Calculated properties

DFT (PBEsol) run on La6As3P in Cm, monoclinic, +1% uniaxial strain along [100] finished: minimum optical phonon frequency ω_min at the Γ point (imaginary modes negative) = 61.58 cm-1
PET-MAD-S 1.6+D3(BJ) (machine-learned potential) run on NaIBr6 in R-3 finished: minimum optical phonon frequency ω_min at the Γ point (imaginary modes negative) = 43.58 cm-1
MACE-MPA-0 (machine-learned potential) run on Ca4Ga6O13 in I-43m, on the lattice of Ca4Al6O13 finished: minimum optical phonon frequency ω_min at the Γ point (imaginary modes negative) = -54.04 cm-1
HSE06+D3 run on BiSeBr in P63mc finished: minimum optical phonon frequency ω_min at the Γ point (imaginary modes negative) = 12.89 cm-1
HSEsol run on MgTl2F4 in I4/mmm, tetragonal finished: minimum optical phonon frequency ω_min at the Γ point (imaginary modes negative) = 34.77 cm-1
PET-OMat-S (machine-learned potential) run on monoclinic wolframite-type CuWO4 in P2/c, +3% biaxial strain in the (010) plane (remark: not the ground state) finished: minimum optical phonon frequency ω_min at the Γ point (imaginary modes negative) = 71.29 cm-1
DFT (PBEsol) run on HgCdMg2S2Se2 in Pmm2, orthorhombic, +3% biaxial strain in the (010) plane, other dimensions held finished: minimum optical phonon frequency ω_min at the Γ point (imaginary modes negative) = 32.62 cm-1
hybrid DFT (HSE06) run on stannite Cu2ZnSiTe4 in I-42m, at 6 GPa finished: minimum optical phonon frequency ω_min at the Γ point (imaginary modes negative) = 45.52 cm-1
DFT (r2SCAN) run on RaMgPH in P3m1, on the lattice of RaMgAsH finished: minimum optical phonon frequency ω_min at the Γ point (imaginary modes negative) = 108.5 cm-1
hybrid DFT (HSE06) run on Zn3Cd2S2Te3 in R3m, rhombohedral, +0.8% biaxial strain in the (0001) plane finished: minimum optical phonon frequency ω_min at the Γ point (imaginary modes negative) = 26.85 cm-1
DFT (PBEsol) run on Zn3Hf in Pm-3m, cubic finished: minimum optical phonon frequency ω_min at the Γ point (imaginary modes negative) = 111.1 cm-1
DFT (r2SCAN) run on Mg2Cd3Se5 in R-3m, +3.6% shear strain between [1-100] and [11-20] finished: minimum optical phonon frequency ω_min at the Γ point (imaginary modes negative) = 38.14 cm-1
vdW-DF-C09 run on TiBaP2 in R-3m, rhombohedral finished: minimum optical phonon frequency ω_min at the Γ point (imaginary modes negative) = 116.1 cm-1
DFT (PBEsol) run on Ta6C5 in C2/m, monoclinic, +1% biaxial strain in the (001) plane finished: minimum optical phonon frequency ω_min at the Γ point (imaginary modes negative) = 119.9 cm-1
AM05 run on BiAg3Se4 in P-43m, cubic finished: minimum optical phonon frequency ω_min at the Γ point (imaginary modes negative) = 23.47 cm-1
DFT (PBEsol) run on Zr3V2Zn in P4/mmm, on the lattice of Zr3Ti2Zn finished: minimum optical phonon frequency ω_min at the Γ point (imaginary modes negative) = 40.28 cm-1
hybrid DFT (HSE06) run on SnInSb2 in Cmmm, orthorhombic, on the lattice of AuSnSb2 finished: minimum optical phonon frequency ω_min at the Γ point (imaginary modes negative) = -29.04 cm-1
DFT (PBEsol) run on SnPdYLi in F-43m, cubic finished: minimum optical phonon frequency ω_min at the Γ point (imaginary modes negative) = 131.4 cm-1, optical anisotropy Δn (ne − no) = 0.000
DFT (PBEsol) run on Fe5Al4Si in P4/mmm, -1.5% biaxial strain in the (110) plane finished: minimum optical phonon frequency ω_min at the Γ point (imaginary modes negative) = 111.7 cm-1
PET-OMAD-S (machine-learned potential) run on InPd3 in Pm-3m, cubic, +2% uniaxial strain along [001], other dimensions held finished: minimum optical phonon frequency ω_min at the Γ point (imaginary modes negative) = 110.4 cm-1
SevenNet-l3i5 (machine-learned potential) run on Al4FeLaGe2 in R-3m, rhombohedral finished: minimum optical phonon frequency ω_min at the Γ point (imaginary modes negative) = 63.75 cm-1
DFT (PBEsol) run on La6InAgZn4 in I4/mmm, on the lattice of Y6InAgZn4 finished: minimum optical phonon frequency ω_min at the Γ point (imaginary modes negative) = -41.03 cm-1
MACE-MPA-0 (machine-learned potential) run on SrSnHgO2I2 in Cm finished: minimum optical phonon frequency ω_min at the Γ point (imaginary modes negative) = 41.40 cm-1
DFT (PBEsol) run on NaScF4 in P4/mmm, tetragonal finished: minimum optical phonon frequency ω_min at the Γ point (imaginary modes negative) = 119.1 cm-1, mean high-frequency relative permittivity = 2.483, orientationally averaged refractive index in the long-wavelength limit = 1.576, optical anisotropy Δn (ne − no) = -0.108; vs measured: NaScF4 (hexagonal): refractive index = 1.431 (at 589 nm, in the basal plane)
DFT (r2SCAN) run on Li2MgPbSe4 in I-4 finished: minimum optical phonon frequency ω_min at the Γ point (imaginary modes negative) = 62.81 cm-1
PET-OMat-S (machine-learned potential) run on In2Sc3YN6 in P3m1, trigonal, +3% biaxial strain in the (10-10) plane finished: minimum optical phonon frequency ω_min at the Γ point (imaginary modes negative) = 56.50 cm-1
DFT (PBEsol) run on Zn4FeMn in P4/mmm, tetragonal, -0.8% uniaxial strain along [100] finished: minimum optical phonon frequency ω_min at the Γ point (imaginary modes negative) = 72.19 cm-1
DFT (PBEsol) run on AlGaPdRu in F-43m, cubic finished: minimum optical phonon frequency ω_min at the Γ point (imaginary modes negative) = 171.9 cm-1, λ = 0.247, electron mean free path at 300 K = 20.11 nm
DFT (r2SCAN) run on Sn3Ge2C in I-4m2, tetragonal, -2% uniaxial strain along [001] finished: minimum optical phonon frequency ω_min at the Γ point (imaginary modes negative) = 51.23 cm-1
rVV10 run on AlGeTe3 in P-31m, trigonal finished: minimum optical phonon frequency ω_min at the Γ point (imaginary modes negative) = 52.56 cm-1
DFT (PBEsol) run on In2Te in C2/m finished: minimum optical phonon frequency ω_min at the Γ point (imaginary modes negative) = 14.68 cm-1
hybrid DFT (HSE06) run on NiBa2SbO6 in Fm-3m, cubic finished: minimum optical phonon frequency ω_min at the Γ point (imaginary modes negative) = 133.8 cm-1